rhombohedral MoZrLiNaO₆ in R3; PET-MAD-S 1.6+D3(BJ) (machine-learned potential); single-crystal elastic constant C44 41.49 GPa
CuAu-ordered Ga2AsSb in P-4m2; vdW-DF-cx (remark: doubtful); single-crystal elastic constant C44 39.56 GPa; Poisson's ratio νH in the Hill approximation 0.262; calculated Vickers hardness (empirical relation) 4.709 GPa; longitudinal sound speed in the polycrystalline material 4.283 km/s; polycrystalline transverse sound velocity 2.432 km/s; ΘD (elastic) 270.1 K
trigonal Al₂CuIr in P3m1; SevenNet-0 (machine-learned potential); single-crystal elastic constant C44 40.76 GPa; Poisson's ratio νH in the Hill approximation 0.368; longitudinal sound speed in the polycrystalline material 4.280 km/s; polycrystalline transverse sound velocity 1.956 km/s; ΘD (elastic) 269.7 K
rock-salt VC in Fm-3m; r2SCAN meta-GGA; single-crystal elastic constant C44 215.2 GPa; Poisson's ratio νH in the Hill approximation 0.209; longitudinal sound speed in the polycrystalline material 10.40 km/s; polycrystalline transverse sound velocity 6.310 km/s; ΘD (elastic) 999.9 K [measured: Poisson's ratio = 0.22 (298 K)]
hexagonal Pt₆SiGe₂ in P6̄; PET-OMat-S (machine-learned potential); single-crystal elastic constant C44 54.56 GPa
hexagonal AgNi in P6̄m2; EAM (force field); single-crystal elastic constant C44 31.63 GPa
AuPO2 in R-3m; PET-OMat-S (machine-learned potential); single-crystal elastic constant C44 20.90 GPa; Poisson's ratio νH in the Hill approximation 0.381; longitudinal sound speed in the polycrystalline material 4.322 km/s; polycrystalline transverse sound velocity 1.896 km/s; ΘD (elastic) 268.5 K
hexagonal ordered Hg₀.₅Zn₀.₅Se in P6₃mc; Stillinger-Weber (force field); single-crystal elastic constant C44 17.42 GPa; Poisson's ratio νH in the Hill approximation 0.331; longitudinal sound speed in the polycrystalline material 3.574 km/s; polycrystalline transverse sound velocity 1.798 km/s; ΘD (elastic) 204.5 K
LiCa2Ga in Fm-3m; r2SCAN meta-GGA; single-crystal elastic constant C44 30.85 GPa; Poisson's ratio νH in the Hill approximation 0.193; longitudinal sound speed in the polycrystalline material 5.006 km/s; polycrystalline transverse sound velocity 3.089 km/s; ΘD (elastic) 341.2 K
B2 AlSc in Pm3̄m; optB88-vdW; single-crystal elastic constant C44 86.50 GPa; Poisson's ratio νH in the Hill approximation 0.285
SnTa4C3Ge2 in P3m1; PET-MAD-S 1.6 (machine-learned potential) (remark: doubtful: it relaxed to a cell whose proportions differ from the given one's by over 8%); single-crystal elastic constant C44 23.35 GPa
tetragonal Al₆Cu₂CoMn₃ in P4/mmm; SevenNet-0 (machine-learned potential); single-crystal elastic constant C44 89.56 GPa
Sc2InN3 in P-3m1; PET-OMat-S (machine-learned potential); single-crystal elastic constant C44 89.78 GPa; Poisson's ratio νH in the Hill approximation 0.246; longitudinal sound speed in the polycrystalline material 7.574 km/s; polycrystalline transverse sound velocity 4.395 km/s; ΘD (elastic) 633.8 K
tetragonal GaYN₂ in P4/mmm, at the lattice parameters of YInN₂; PET-OMat-S (machine-learned potential); single-crystal elastic constant C44 95.74 GPa
tetragonal Nb₂Se₅ in I4/mmm; MACE-MPA-0 (machine-learned potential); single-crystal elastic constant C44 4.82 GPa
tetragonal ordered Ba₀.₅Sr₀.₅Mo₀.₅W₀.₅O₄ in I4̄; PET-OMAD-S (machine-learned potential); single-crystal elastic constant C44 28.21 GPa; Poisson's ratio νH in the Hill approximation 0.313; longitudinal sound speed in the polycrystalline material 4.214 km/s; polycrystalline transverse sound velocity 2.200 km/s; ΘD (elastic) 294.2 K